r2SCAN+rVV10 predicts that the reaction As-Se + H2O → As-OH + H-Se of one molecule with one As-Se bond in amorphous phase of As₂Se₃ (mean over 3 typical bonds) (remark: barely checked against measurements; a learned potential made the glass; probably about 0.2 eV too low, to judge by coupled cluster on molecules; at some sites the attacked bond doesn't fully break) has a transition-state energy relative to the gas-phase molecule and pristine glass of 1.24 eV and a reaction barrier measured from the molecule's most stable state beside the bond of 1.50 eV.
ωB97M-V//r2SCAN+rVV10 predicts that the reaction Ru(tmm)(CO)3 → Ru(tmm)(CO)2* + CO (Ru(tmm)(CO)3 = tricarbonyl(trimethylenemethane)ruthenium) at a full inhibitor layer of 3-hexyne (bound by hexyne + H* → C6H11*; 2.7 per nm²), less one molecule per cell, on amorphous TiO2 with 4.1 OH per nm² (1.46 nm² cell) (remark: not checked against measurements; an unconfirmed saddle; one patch of a glass that a learned potential made) has an apparent activation energy relative to the separated reactants of 0.83 eV and an activation barrier relative to the adsorbed state of 1.61 eV.
r2SCAN+rVV10 predicts that the reaction [C2H3O2]* + Ru(EtCp)2 → EtCp* + [C2H3O2]Ru(EtCp)* (Ru(EtCp)2 = bis(ethylcyclopentadienyl)ruthenium) at a full inhibitor layer of acetic acid (bound by AcOH → C2H3O2* + ½ H2; 6.8 per nm²) on bare Co(0001) (1.47 nm² cell) (remark: not checked against measurements; a surface atom is drawn up, over an unknown barrier; from a constrained structure, not a true saddle) has an apparent activation energy relative to the separated reactants of 5.79 eV and an activation barrier relative to the adsorbed state of 6.29 eV.
ωB97M-V//r2SCAN+rVV10 predicts that the reaction O-H* + HfCp(NMe2)3 → O-Hf(C5H5)(NMe2)2* + HNMe2 (HfCp(NMe2)3 = (cyclopentadienyl)tris(dimethylamido)hafnium) at a full inhibitor layer of butanoic acid (bound by nPrCOOH + OH* → C4H7O2* + H2O; 5.0 per nm²) on OH-terminated amorphous HfO₂ (6.7 OH nm⁻²) (1.19 nm² cell) (remark: not checked against measurements; from a constrained structure, not a true saddle; one patch of a glass that a learned potential made) has an apparent activation energy relative to the separated reactants of 7.63 eV, an activation barrier relative to the adsorbed state of 8.61 eV and a change in transition-state energy on inhibition, inhibited minus uninhibited, most favourable site on each surface of 9.44 eV.
r2SCAN+rVV10 predicts that the reaction [C4H10O2Si]H* + HfCl4 → [C4H10O2Si]HfCl3* + HCl at a full inhibitor layer of butyltrihydroxysilane (bound by Si(nBu)(OH)3 + H* → SiC4H11O2* + H2O; 2.8 per nm²), less one molecule per cell, on OH-terminated amorphous SiO₂ (4.1 OH nm⁻²) (1.45 nm² cell) (remark: not checked against measurements; one patch of a glass that a learned potential made; the slab has a lower form) has an apparent activation energy relative to the separated reactants of -0.93 eV, an activation barrier relative to the adsorbed state of 0.73 eV, an energy change of reaction from isolated reactants to adsorbed products of -1.02 eV and a ΔEr for non-interacting reactants going to non-interacting products of -0.66 eV.
r2SCAN+rVV10 gives the reaction O-H* + MoO2Cl2 → O-MoO2Cl* + HCl at a full inhibitor layer of isopropanol (bound by iPrOH + OH* → C3H7O* + H2O; 3.6 per nm²) on amorphous Al2O3 with 7.2 OH per nm² (1.11 nm² cell) (remark: not checked against measurements; one patch of a glass that a learned potential made; the slab has a lower form) an apparent activation energy relative to the separated reactants of -0.03 eV, an activation barrier relative to the adsorbed state of 0.55 eV, an energy change of reaction from isolated reactants to adsorbed products of -0.14 eV and a ΔEr for non-interacting reactants going to non-interacting products of 0.00 eV.
r2SCAN+rVV10 predicts that the reaction O-H* + HfCp(OMe)3 → O-Hf(OMe)3* + CpH (HfCp(OMe)3 = (cyclopentadienyl)trimethoxohafnium) on amorphous MoO₃ with 4.1 × 10¹⁴ OH/cm² (model of Mo native oxide) (1.46 nm² cell) (remark: this method missed its lab check on barriers; one patch of a glass that a learned potential made) has an apparent activation energy relative to the separated reactants of -0.99 eV.
rev-vdW-DF2//r2SCAN+rVV10 gives the reaction O-H* + Hf(NMe2)4 → O-Hf(NMe2)3* + HNMe2 (Hf(NMe2)4 = tetrakis(dimethylamido)hafnium) at a full inhibitor layer of acetic acid (bound by AcOH + OH* → C2H3O2* + H2O; 3.4 per nm²) on amorphous WO3 with 4.1 OH per nm² (a model of tungsten's native oxide) (1.46 nm² cell) (remark: not checked against measurements; from a constrained structure, not a true saddle; may be too low, as electrons probably enter the slab's coarsely sampled conduction band; one patch of a glass that a learned potential made; the true top may be higher) an apparent activation energy relative to the separated reactants of -0.64 eV, an activation barrier relative to the adsorbed state of 0.74 eV and a change in transition-state energy on inhibition, inhibited minus uninhibited, most favourable site on each surface of 0.46 eV.